With scalar-relativistic CCSD(T), we obtain for a single gas-phase pair of neutral N and Y atoms (lowest-energy state found, separate α and β spatial orbitals) (remark: unlike r2SCAN's) a net number of unpaired spins (0.7 Å apart) of 0.00 and a net number of unpaired spins (0.8 Å apart) of 0.00. Calculations on the gas-phase dissociative ionization e⁻ + TiCl2(OMe)2 → TiCl2(OMe) + OCH3⁺ (rearranged) + 2 e⁻ with r2SCAN-D4//ωB97X-D3(BJ) (remark: not checked against measurements) yield a thermochemical threshold energy at 0 K of 11.55 eV. Calculations on Cl on S's site in free-standing monolayer MoS2 (2H) under 2% biaxial tension with hybrid DFT (HSE06) (remark: not checked against measurements) yield a formation energy when neutral (from Cl2 gas and α-S) of 1.20 eV. With HSE06 ΔSCF on r2SCAN+rVV10 geometries, we obtain for a surface In atom (bonded to 5 O; 1.3 Å below the surface's top heavy atom; one of 3 alike) of hydroxylated bixbyite In2O3(111), with 3.4 bridging OH per nm² a core-level In 3d5/2 binding-energy shift (relative to the substrate's own line) of 0.22 eV. With B2GP-PLYP-D3(BJ)//ωB97X-D3(BJ), we obtain for the gas-phase dissociation InH2(iPr) → InH2 + iPr (remark: not checked against measurements) a bond dissociation energy at 0 K of 2.30 eV. With PBEsol ΔSCF on r2SCAN+rVV10 geometries, we obtain for an In atom (bonded to 2 C, and to 2 Ni of the surface) of intact adsorbed InMe3 on clean (010) face of orthorhombic NiSi (Pnma, shortest axis b) (at a coverage of 0.89/nm²) (remark: not checked against measurements; the thin slab distorts; the surface is metastable, as it has a lower form; partly dissociated, with a bond stretched by over 18%; at best metastable, as a reacted form is lower) a core-level In 3d5/2 binding-energy shift (relative to In bonded to 3 C in gaseous InMe3, after adding the adsorbate-free surface's work function) of -1.96 eV. Calculations on the etch step (*Ge)SiF3 + *Ge-F → *Ge + *Ge + SiF4(g) (SiF4 leaving, with a neighbour's F; once the site has reacted with 2 F2; Ge in place of two of the site's Si neighbours) on Si(100) 2×1 with both atoms of every dimer bearing one F (lateral cell area of 1.18 nm²) with r2SCAN+rVV10 (remark: this method missed its lab check on barriers) yield an activation barrier of 0.61 eV and a reverse barrier (from the adsorbed products) of 1.12 eV. With DFT (r2SCAN), we obtain for an extra Ge atom in amorphous Al2O3 (charge +4, Fermi level at mid-gap, mean over cells' lowest sites) (remark: not checked against measurements; a learned potential made the glass) a solution energy (against bulk Ge) of 4.05 eV and a solution energy (against a free Ge atom) of 0.18 eV. Calculations on w-Al<sub>0.75</sub>Sc<sub>0.25</sub>N with 12.5% Si and 4.17% compensating vacancies on the cation sublattice (fully relaxed, single Al<sub>28</sub>Sc<sub>12</sub>Si<sub>6</sub>N<sub>48</sub> SQS) with r2SCAN+rVV10 yield an effective coordination number of N of 3.4 and a mean bond length of N of 1.892 Å. With DFT (r2SCAN), we obtain for a substitutional fluorine impurity (F_O) in an amorphous oxide of Ga and Zn in the atomic ratio 1:5 (charge -1, as a fluoride ion, with two electrons trapped near it, with F bonded to Zn at 1.96 Å, Ga at 2.08 Å) (remark: a learned potential made the glass) a highest harmonic wavenumber of the defect's atoms, with the host held of 408 cm-1 and a Bader charge of that F of -0.81 e. Calculations on iron at an interstitial site in β-trisilicon tetranitride [P6<sub>3</sub>/m, hexagonal] (charge 0, spin 1, about S6 symmetry, nucleus: Si with 4 N at 1.73 to 1.74 Å, 3.46 Å from the atom with the most spin, mean of 6 alike) with hybrid DFT (HSE06) (remark: the isotropic part lacks core polarization) yield an isotropic ²⁹Si hyperfine coupling a of 3.88 MHz and an axial ²⁹Si hyperfine coupling b (A∥ = a + 2b) of -0.47 MHz. With r2SCAN-D4//ωB97X-D3(BJ), we obtain for gaseous B2Br4 (name: diboron tetrabromide) an adiabatic ionization energy of 9.13 eV. Calculations on gaseous BCl2(OH2) (name: aquadichloroboron) with CCSD(T)//ωB97X-D3(BJ) (remark: not checked against measurements) yield a vertical ionization energy of 7.34 eV, an adiabatic ionization energy of 5.68 eV, a vertical electron affinity of 0.30 eV, an adiabatic electron affinity (the anion is in loosely held pieces) of 1.68 eV and an anion vertical detachment energy (the anion is in loosely held pieces) of 2.71 eV. With transition-state theory on ωB97M-V//PBE0-D3(BJ), we obtain for the gas-phase reaction AlMe2(OiPr) + H2O → AlMe2(OH) + iPrOH (remark: not checked against measurements; the saddle lies below the separated products; the reactants first form a complex; the barrier from the reactants' complex may be much higher) a log10 of the rate per molecule in s⁻¹ under 100 Pa of the co-reactant (300 °C) of 6.7 and a log10 of the rate per molecule in s⁻¹ under 100 Pa of the co-reactant (400 °C) of 6.0. With DFT (PBEsol), we obtain for silicon dioxide [P3<sub>1</sub>21, trigonal] (α-quartz structure, uniaxial tension along [2-1-10], all other stress components relaxed) a true tensile stress (at 30% tensile strain) of 38.6 GPa and a true tensile stress (at 32.5% tensile strain) of 41.8 GPa. Calculations on an O atom (neighbours Ga at 1.86 Å (which has 4 O), Ga at 1.86 Å (3 O), Ga at 1.90 Å (4 O); 3.14 Å from the defect) at an O vacancy holding one H (charge 0; as H on metal; the missing O was bonded to 3 Ga; nearest metals Ga at 1.6 Å, Ga at 1.8 Å, Ga at 2.0 Å, Ga at 3.2 Å and Ga at 3.4 Å) in Ga<sub>2</sub>O<sub>3</sub> with an amorphous structure with LAK on r2SCAN geometries (remark: a learned potential made the glass; this form is never the stable one in HSE06) yield a net s spin on the atom (in its PAW sphere) of 0.007 electrons and a net p spin on the atom (in its PAW sphere) of 0.046 electrons. Calculations on an O atom (bonded to 1 Ga and 2 Zn; 3.60 Å from the defect) at an O vacancy holding two H (charge 0; as two H on metals; the missing O was bonded to 1 In, 1 Ga and 2 Zn; nearest metals Zn at 1.7 Å, Ga at 1.9 Å, Zn at 2.3 Å, In at 2.4 Å and Zn at 3.5 Å) in In-Ga-Zn oxide (amorphous, 1:3:2 metal atomic ratio) with HSE06 on r2SCAN geometries (remark: such values missed their lab check; a learned potential made the glass) yield a quadrupole coupling C_Q of ¹⁷O of 5.01 MHz. Calculations on the gas-phase reaction Ti(NHMe)(OMe)3 → Ti(OMe)3 + NHMe with PBE0-D3(BJ) yield a Ti-N distance to the leaving ligand in the reactant of 1.885 Å, a total Wiberg-Mayer bond order to the leaving ligand of 1.03, a relaxed force constant of the bond that breaks of 331 N/m, a Bader charge on the leaving ligand in the reactant of -0.50 e and an electronic dissociation energy to unrelaxed fragments of 364 kJ/mol. Calculations on the aqueous cleavage of the Si-O bond of Si(OSiH3)2(OH)-OSiH3 (a cluster model of SiO2) by water (helped by NH4⁺) (3 added explicit waters, c(etchant) = 1 mol/L, along the associative path) with PBE0-D3(BJ)/SMD//B3LYP-D4 (remark: this method missed its lab check) yield a Gibbs energy barrier at 25 °C (largest rise from the reactants or any minimum reached first) of 84.9 kJ/mol and a log10 of the Eyring rate per bond in s⁻¹ (25 °C, 1 mol/L of etchant) of -2.1. Calculations on an O atom (bonded to 1 In and 3 Zn at 1.99 to 2.17 Å) in amorphous In-Zn mixed oxide with a molar In-to-Zn ratio of 1:3 (quenched structure 3, no defects) with DFT (r2SCAN) (remark: such values missed their lab check; a learned potential made the glass) yield a quadrupole coupling C_Q of ¹⁷O of -2.52 MHz and a field-gradient asymmetry η of 0.19. With rev-vdW-DF2, we obtain for the reaction C2H6* → 2 CH3* on Si-terminated MnP-type RhSi(011) (axes b < a < c) a C-C distance in the transition state (breaking bond) of 2.28 Å, a magnitude of the transition state's imaginary frequency (rigid slab) of 670 cm-1, a net Bader charge on the adsorbate in the transition state of -0.24 e and a zero-point correction to the forward barrier of -0.13 eV. Calculations on a surface O atom (bonded to Hf, and to Hf of the adsorbate; 0.3 Å above the adsorbate-free surface's top heavy atom) beside the adsorbed product of the step O-H* + O-Hf(NEt2)3* → (O)2Hf(NEt2)2* + HNEt2 (earlier: Hf(NEt2)4 binds at O-H and loses NEt2 as HNEt2) on hydroxylated (-111) surface of monoclinic HfO<sub>2</sub> with 2.3 terminal and 2.3 bridging OH groups per nm² (at a coverage of 0.76/nm²) with r2SCAN on r2SCAN+rVV10 geometries (remark: the product may have lower forms) yield a Bader charge of O (ground state) of -1.22 e and a Bader charge of O (with the core hole, counting its charge) of -0.73 e. Calculations on the gas-phase reaction SiH3(OH) → SiH2(OH) + H with a collision-limit estimate on CCSD(T)//PBE0-D3(BJ) (remark: not checked against measurements) yield a log10 of an upper bound on the high-pressure rate constant in s⁻¹ (200 °C) of -25.9, a log10 of an upper bound on the high-pressure rate constant in s⁻¹ (300 °C) of -18.4 and a log10 of an upper bound on the high-pressure rate constant in s⁻¹ (400 °C) of -13.2. Calculations on Ti(HF)(NH)F* → Ti(NH)F* + HF* on N/Ti-terminated TiN(100) with harmonic transition-state theory on optB88-vdW//rev-vdW-DF2 (remark: the same calculation in rev-vdW-DF2 missed its lab check on barriers; freeing the products takes more than this barrier; a reactant or product has no intact minimum) yield a log10 of the forward rate constant in s⁻¹ (200 °C) of 10.8, a log10 of the forward rate constant in s⁻¹ (300 °C) of 11.2 and a log10 of the forward rate constant in s⁻¹ (400 °C) of 11.4.